DFT results

According to DFT (PBEsol), Ni3In (P63/mmc, no. 194) (-2.4% uniaxial strain along [1-100]) has a net spin moment of 0.12 μ_B/atom.
According to DFT (PBEsol), Sr3SeTe2 (P-3m1, no. 164) has a minimum optical phonon frequency ω_min at the Γ point (imaginary modes negative) of 66.70 cm^-1, an average high-frequency dielectric constant of 6.002, an average lattice thermal conductivity at 300 K of 5.517 W/m-K, a lattice contribution to the thermal conductivity normal to the c axis at 300 K of 5.234 W/m-K, a c-axis lattice thermal conductivity at 300 K of 6.084 W/m-K and an isotopically pure lattice thermal conductivity κ_pure at 300 K, averaged over x, y and z of 5.660 W/m-K.
According to mBEEF, phosphonium bromide (P4/nmm, no. 129) (+3% shear strain between [100] and [001]) has a theoretical direct band gap of 4.957 eV.
According to DFT (r2SCAN), La3YTe4F4 (P2/m, no. 10) has a harmonic mean of the directional hole effective masses of 0.491 m_e and a highest zone-center phonon frequency of the computed cell of 406.7 cm^-1.
At the DFT (PBEsol) level, ZrRuNiGa (F-43m, no. 216) shows a bulk modulus of 188 GPa.
According to r2SCAN+rVV10, Co2PtGa3 (P4/mmm) has an electronic density of states near the Fermi level (within about 0.4 eV) of 0.350 states/eV per atom.
According to PBEsol+D3(BJ), CaZn3 (Pm-3m) has a mean atomic volume of 17.9 Å³/atom.
At the DFT (PBEsol) level, RbHSe (P-1) shows a cell parameter along the c axis of 7.046 Å, a crystal density of 3.258 g/cm^3, a mean NN distance of 2.024 Å and a Rb–neighbour distance averaged over the 10 closest atoms of 3.415 Å.